MS2 predicts that W3MoO12 in I4mm (+1.6% uniaxial strain along [001]) (remark: doubtful) has a hole effective mass mh* harmonically averaged over directions of 1.626 m0.

PBE+D3(BJ) gives B₄N₃P in R3̄m, No. 166 (applied [11̄00]–[112̄0] shear of +1.5%) (remark: doubtful) a hole effective mass mh* harmonically averaged over directions of 1.038 m0.

GLLB-SC predicts that TlYS₂ (thallium yttrium sulfide) in R3̄m, No. 166 (lattice parameters set to TlBiS₂ values) has a hole effective mass mh* harmonically averaged over directions of 0.399 m0.

DFT-PBEsol gives alpha-Sr3P2O8 in R-3m a hole effective mass mh* harmonically averaged over directions of 2.023 m0, a GH of 47.23 GPa, a Hill-averaged Young's modulus of 121.5 GPa, a C11 of 153.0 GPa and a C12 of 64.59 GPa.

DFT (r2SCAN) gives SnSiO₄ in P2, No. 3 a hole effective mass mh* harmonically averaged over directions of 5.252 m0.

DFT (LDA) gives Sn₄S₅Se₃ in R3m, No. 160 ((0001)-plane biaxial strain: +1.6%, cell clamped out of plane) (remark: doubtful) a hole effective mass mh* harmonically averaged over directions of 0.901 m0.

DFT-PBE predicts that Si6GeC5 in P31m (+3% uniaxial strain along [11-20], other dimensions held) has a hole effective mass mh* harmonically averaged over directions of 0.519 m0, an E_strain of 11.80 meV per atom and a tension-positive uniaxial stress of 10.63 GPa.

DFT-PBEsol gives Sc₂In₂AlN₅ (scandium indium aluminum nitride) in R3m, No. 160 ((0001) biaxial strain, ε = -0.8%) a hole effective mass mh* harmonically averaged over directions of 0.555 m0, an E_strain of 2.258 meV per atom and a ⟨σ∥⟩ (tension positive) of -3.870 GPa.

rev-vdW-DF2 predicts that AgBiNCl in R3m, No. 160 has a hole effective mass mh* harmonically averaged over directions of 0.601 m0.

DFT-PBEsol predicts that Mg₃Zn₃Al₄N₈ (magnesium zinc aluminum nitride) in C2, No. 5 (under uniaxial strain of -1.5% in the [010] direction) (remark: doubtful) has a hole effective mass mh* harmonically averaged over directions of 1.146 m0.

DFT-PBE gives Cd2SSe in Pm (-1.5% uniaxial strain along [100]) a hole effective mass mh* harmonically averaged over directions of 0.277 m0.

PBE+D3(BJ) predicts that GeF₂ in Pnma, No. 62 ((001) biaxial strain, ε = +1.5%) (remark: doubtful) has a hole effective mass mh* harmonically averaged over directions of 5.595 m0.